First-principles data

| Crystal | Case | Theory | Remark | Δns in the atomic sphere relative to the same atom without the defect |
|---|---|---|---|---|
| amorphous InGaZnO4 of low density (5.24 g/cm³) | Zn atom (with a share of the trapped electrons; neighbours O at 1.95, 2.01 and 2.05 Å; nearest metal In at 2.64 Å; 5.38 Å from the defect) at interstitial H (charge -1; as a hydroxyl; nearest metals Ga at 2.5 Å, In at 2.8 Å, Zn at 3.1 Å, Ga at 3.2 Å and Zn at 5.4 Å) | r2SCAN meta-GGA | a learned potential made the glass; it may ionize in a larger cell; metals trap two of the electrons, and in HSE06 such forms are almost never as stable as charge +1; includes a lasting rearrangement of the glass | 0.06 |
| amorphous In-Ga-Zn-O (In:Ga:Zn = 2:1:1) | In atom (with a share of the trapped electrons; neighbours O at 2.15, 2.20 and 2.36 Å; nearest metal Ga at 2.71 Å; 1.49 Å from the defect) at an O vacancy (charge 0; the missing O was bonded to 1 In and 2 Ga; nearest metals In at 1.5 Å, Ga at 1.7 Å, Ga at 2.8 Å, Zn at 3.2 Å and Zn at 3.3 Å) | r2SCAN meta-GGA | a learned potential made the glass | 0.18 |
| amorphous In-Ga-Zn-O (In:Ga:Zn = 1:3:2) | Ga atom (with a share of the trapped electrons; neighbours O at 1.83, 1.97 and 2.02 Å; nearest metal In at 2.64 Å; 2.2 Å from the defect) at an O vacancy holding one H (charge -1; as H on metal; the missing O was bonded to 1 In and 3 Ga; nearest metals Ga at 1.8 Å, Ga at 2.2 Å, In at 2.2 Å, Ga at 2.4 Å and Ga at 3.0 Å) | r2SCAN meta-GGA | a learned potential made the glass; metals trap two of the electrons, and in HSE06 such forms are almost never as stable as charge +1; includes a lasting rearrangement of the glass | 0.09 |